First-principles data

thallium manganese rhodium selenide (TlMnRhSe3) (space group P63mc) was studied in r2SCAN, where its net magnetization μ₀M with unconstrained spin directions equals 0.00 T and its net moment per magnetic atom from an unconstrained noncollinear calculation equals 0.00 μB.